Simulation summary

## bare Ru(0001), reaction Ru(EtCp)2 → C14H17Ru* + H* (by C-H scission; Ru(EtCp)2 = bis(ethylcyclopentadienyl)ruthenium) at a full inhibitor layer of pentanenitrile (bound by BuCN → C5H8N* + ½ H2; 2.5 per nm²), less one molecule per cell,, 1.57 nm² cell
r2SCAN+rVV10 results
Bader net atomic charge of the reacting Ru at the saddle point: 0.11 e
Bader net atomic charge of the reacting C at the saddle point: -0.33 e
Bader net atomic charge of the reacting H at the saddle point: -0.03 e